amorphous InGaZnO_x (In/Ga/Zn molar ratio 5/1/3), O atom (bonded to 4 In; 2.92 Å from the defect) at interstitial H (charge +1; as a hydroxyl; nearest metals Zn at 2.4 Å, In at 2.6 Å, Ga at 2.6 Å, In at 2.8 Å and In at 3.1 Å) / r²SCAN (remark: not checked against measurements; a learned potential made the glass; without the cell's charged background, about 0.2 eV higher per unit of positive charge; with the core hole its sign may differ) / initial-state ΔBE(O 1s) vs. the O mean in the defect-free film: 0.37 eV / initial-state chemical shift of the O 1s XPS binding energy from the same atom's defect-free value: 0.12 eV
vapor-phase oxidative addition (OA) step Ru(C$_{6}$H$_{6}$) + CH$_{3}$OH → RuH(C$_{6}$H$_{6}$)(CH$_{3}$O) / transition-state theory with Eckart tunneling on r2SCAN-D4//ωB97X-D3(BJ) (ωB97X-V for some structures) (remark: the same calculation in ωB97M-V missed its lab check on rates; needs a change of spin, so may be far slower; may be far slower at low pressure) / log10(k$_{∞}$/cm³ molecule⁻¹ s⁻¹) at 100 °C on the singlet surface: -10.6 / log10(k$_{∞}$/cm³ molecule⁻¹ s⁻¹) at 200 °C on the singlet surface: -11.5 / log10(k$_{∞}$/cm³ molecule⁻¹ s⁻¹) at 300 °C on the singlet surface: -12.0 / log10(k$_{∞}$/cm³ molecule⁻¹ s⁻¹) at 400 °C on the singlet surface: -12.3
amorphous InGaZnO4, In atom (bonded to 5 O; to 6 O without the defect; 2.22 Å from the defect) at an O vacancy (charge 0; the missing O was bonded to 3 In and 1 Ga; nearest metals Ga at 1.4 Å, In at 1.9 Å, In at 2.2 Å, In at 2.6 Å and Ga at 3.4 Å) / r²SCAN (remark: not checked against measurements; a learned potential made the glass; with the core hole its sign may differ) / initial-state ΔBE(In 1s) vs. the In mean in the defect-free film: 0.14 eV / initial-state chemical shift of the In 1s XPS binding energy from the same atom's defect-free value: 0.38 eV
perovskite SrTiO3 with 1 Ba for Sr in 4 formula units, (111) film at 0% biaxial strain, space group Pm, pseudocubic axes a ≤ b ≤ c / r2SCAN+rVV10 (remark: not checked against measurements; for one orientation of the dopants; the cell is polar, so this may be a frozen ferroelectric's response; omits the quantum motion that keeps real SrTiO3 non-polar; includes local shifts around the defects) / ionic polarisation using formal charges: 14.3 μC/cm2